Computed values

Crystal	Symmetry	System	Theory	Remark	Result
Na3PS4	I-43m	-	r²SCAN	signs depend on the cell's orientation	second-harmonic generation coefficient d14 9.91 pm/V
Li2CN2	I4/mmm	holes	HSE06 with spin–orbit coupling	-	Seebeck coefficient S at T = 300 K and doping concentration 1e+18 cm⁻³ 615 μV K⁻¹; Seebeck coefficient S at T = 300 K and doping concentration 1e+19 cm⁻³ 417 μV K⁻¹; Seebeck coefficient S at T = 300 K and doping concentration 1e+20 cm⁻³ 226 μV K⁻¹; Seebeck coefficient S at T = 300 K and doping concentration 1e+21 cm⁻³ 76 μV K⁻¹
TbSF	#129	temperature: 300 K	r²SCAN	-	phonon frequency below which 50% of the heat is carried 67 1/cm; phonon frequency below which 90% of the heat is carried 210 1/cm
DyLiP₄O₁₂	#15	temperature: 300 K	r²SCAN	-	third- to second-order force ratio F_3/F_2 in percent at classical thermal displacements 13; 100 × τ_4ph⁻¹/τ_total⁻¹ for heat-carrying modes 14; wave-like tunneling share of κ_L in percent 12